First-principles data

Formula & System & Method & Remark & Adsorption energy (negative if bound) [eV] \\
\hline
tricarbonyl(1,3-cyclohexadiene)ruthenium adsorbed on amorphous SiO2 with 4.1 F per nm² & non-dissociative adsorption, θ = 0.69 nm⁻² & r2SCAN+rVV10 & not checked against measurements; one small patch, and a learned potential made the glass; the surface is metastable, as it has a lower form & -0.77 \\